| Formula | Symmetry | Method | Maximum phonon frequency at Γ (simulation cell) [cm⁻¹] |
|---|---|---|---|
| TaCoSi | F-43m | GAM | 384.1 |